DFT results

[ωB97M-V//ωB97X-D3(BJ)] gaseous Fe(C2Me2)(CO)4, name: (2-butyne)tetracarbonyliron: Fe 3d share of the orbital emptied by vertical ionization = 50 %, C 2p share of the orbital emptied by vertical ionization = 33 %, O 2p share of the orbital emptied by vertical ionization = 7 %, C 2s share of the orbital emptied by vertical ionization = 5 %, root-mean-square radius of the orbital emptied by vertical ionization = 1.7 Å